Crystal	Space group	Case	Method	Remark	Result
AlCoO3	R-3	at 9 GPa	AM05	-	conduction-band effective mass 1.69 m_e
CsF6KW	P4/nmm	-	PET-MAD-S 1.6 (machine-learned potential)	-	highest phonon frequency at q = 0 for the cell used in the calculation 625.1 cm-1; energy relative to the F-43m ordering -8.115 meV atom⁻¹
C8Si7Zr	P3m1	-	PBEsol	-	volume per atom 11.0 Å³ per atom
NbVO5	Cm	+3% biaxial strain in the (001) plane, other dimensions held	PBEsol	doubtful	minimum distance from O to its nearest neighbors 1.595 Å; d_max from O to its first coordination shell 2.135 Å